Task: estimate the r²SCAN+rVV10 result for Al in place of Si at the coincidence-lattice heterointerface of C54 TiSi2(001) and a graphene bilayer (0.59 nm² per solute atom, 1:4 surface-cell supercell match, 0.1° in-plane twist, strain of -2.8% and -3.4% applied to graphene, a < b < c) (remark: not checked against measurements; an idealized interface, with no sites tried inside the graphene; the fracture surfaces are metastable).
Answer: substitutional-solute segregation energy to the TiSi2 fracture surface from bulk TiSi2 (negative for favorable segregation) -0.51 eV